Within LDA, the (100) surface of tetragonal LaFe2Si2 (space group I4/mmm, tetragonal) (4.1 Å film) (remark: doubtful) is found to have a work function Φ of 4.03 eV.